Calculated properties

Within r2SCAN, the (110) surface of Ni2Co3Ru (Pmmm, no. 47) (8.1 Å slab) (remark: doubtful: it includes the strain energy of another functional's geometry) is found to have a surface energy σ of 2.16 J m⁻².
The (11-20) surface of HfMoN2 (P-6m2) (7.2 Å film) was studied in PBEsol, where its surface energy σ equals 1.54 J m⁻².
The (110) surface of antifluorite lithia (8.2 Å slab) was studied in PBEsol (remark: doubtful: it includes the strain energy of another functional's geometry), where its surface energy σ equals 1.01 J m⁻².
The (100) surface of C54 titanium digermanide (Fddd, no. 70) (5.0 Å slab) was studied in MACE-MPA-0 (machine-learned potential), where its surface energy σ equals 1.38 J m⁻².
Within PET-OMat-S (machine-learned potential), the (110) surface of Co2FeAl (Fm-3m) (8.0 Å film) is found to have a surface energy σ of 2.30 J m⁻².
The (11-20) surface of CdGeN2 (cadmium germanium nitride) (P3m1, no. 156) (8.2 Å slab) was studied in PET-OMat-S (machine-learned potential), where its surface energy σ equals 0.52 J m⁻².
Within LDA, the (10-10) surface of Nb2TiCN2 (P-3m1, no. 164) (5.4 Å slab) (remark: doubtful: it includes the strain energy of another functional's geometry) is found to have a surface energy σ of 2.99 J m⁻².
The (001) surface of B1 aluminum arsenide (7.9 Å slab) was studied in r2SCAN, where its surface energy σ equals 0.55 J m⁻².
Within PET-MAD-S 1.6 (machine-learned potential), the (100) surface of Si2CGe (P-4m2, no. 115) (5.2 Å slab) is found to have a surface energy σ of 1.31 J m⁻².
The (100) surface of β-tin (14.6 Å slab) was studied in PET-OMat-S (machine-learned potential), where its surface energy σ equals 0.37 J m⁻². As measured, Sn (I41/amd) has a mean surface energy of 0.685 J/m² (in Sn vapour, wire stretching).
The (001) surface of Al6Ni5Pd (C2/m, no. 12) (12.3 Å slab) was studied in PBEsol, where its surface energy σ equals 1.80 J m⁻².
Within LDA, the (100) surface of WHfO4 (P-1, no. 2) (10.0 Å slab) (remark: doubtful: it includes the strain energy of another functional's geometry) is found to have a surface energy σ of 2.35 J m⁻².
Within PET-OMAD-S (machine-learned potential), the (110) surface of Al4Pt (I4/m, no. 87) (4.4 Å slab) is found to have a surface energy σ of 1.26 J m⁻².
The (001) surface of FeB-type lanthanum monosilicide (Pnma, no. 62) (8.9 Å slab) was studied in LDA, where its surface energy σ equals 1.31 J m⁻².
Within PBE, the (10-10) surface of CsInI2 (P-3m1) (4.5 Å film) is found to have a surface energy σ of 0.10 J m⁻².
The (001) surface of BiSeCl (Pnma) (15.0 Å film) was studied in PBEsol, where its surface energy σ equals 0.10 J m⁻².
Within PBE, the (010) surface of Ta3CN2 (Amm2) (13.8 Å film) is found to have a surface energy σ of 3.04 J m⁻².
Within LDA, the (100) surface of ReMo2 (Fmmm, no. 69) (6.2 Å slab) (remark: doubtful: it includes the strain energy of another functional's geometry) is found to have a surface energy σ of 3.37 J m⁻².
The (100) surface of NbAs (niobium arsenide) (I41md, no. 109) (3.4 Å slab) was studied in LDA (remark: doubtful: it includes the strain energy of another functional's geometry), where its surface energy σ equals 2.09 J m⁻².
Within PET-OMAD-S (machine-learned potential), the (010) surface of α-molybdenum digermanide (3.5 Å slab) is found to have a surface energy σ of 1.89 J m⁻².
Within r2SCAN, the (001) surface of HfGeO4 (I41/a) (5.3 Å film) is found to have a surface energy σ of 1.15 J m⁻².
Within r2SCAN, the (110) surface of PbAg (Pm-3m, no. 221) (10.4 Å slab) (remark: doubtful: it includes the strain energy of another functional's geometry) is found to have a surface energy σ of 0.50 J m⁻².
Within LDA, the (100) surface of Fe2Co (Fmmm) (4.2 Å film) (remark: doubtful: it includes the strain energy of another functional's geometry) is found to have a surface energy σ of 3.58 J m⁻².
Within MACE-MPA-0+D3(BJ) (machine-learned potential), the (100) surface of LaCuOS (lanthanum copper oxysulfide) (P4/nmm, no. 129) (6.0 Å slab) is found to have a surface energy σ of 1.19 J m⁻².
Within MACE-MPA-0 (machine-learned potential), the (110) surface of CrTiN2 (P4/mmm, no. 123) (8.3 Å slab) is found to have a surface energy σ of 1.05 J m⁻².
The (101) surface of Pb4Pt (P4/nbm, no. 125) (8.9 Å slab) was studied in PBE (remark: doubtful: it includes the strain energy of another functional's geometry), where its surface energy σ equals 0.42 J m⁻².
Within PET-OMAD-S (machine-learned potential), the (11-20) surface of MoP (P-6m2) (9.6 Å film) is found to have a surface energy σ of 2.54 J m⁻².
The (11-20) surface of Al5P3As2 (R3m) (4.0 Å film) was studied in PET-OMAD-S+D3(BJ) (machine-learned potential), where its surface energy σ equals 1.01 J m⁻².
Within r2SCAN, the (010) surface of ZnPbO2 (P21/m, no. 11) (9.2 Å slab) (remark: doubtful: the cells may differ in a second way, such as a distortion that only some of them made, so their differences needn't come from the stated change) is found to have a surface energy σ of 0.44 J m⁻².
Within r2SCAN, the (10-10) surface of Ta2N (P-31m) (13.7 Å film) (remark: doubtful: it includes the strain energy of another functional's geometry) is found to have a surface energy σ of 3.04 J m⁻².
Within PBEsol, the (110) surface of TiCu2Co (P4mm, no. 99) (6.4 Å slab) is found to have a surface energy σ of 1.82 J m⁻².
Within PBE, the (11-20) surface of tr6-calcium disilicide (7.8 Å slab) is found to have a surface energy σ of 0.89 J m⁻².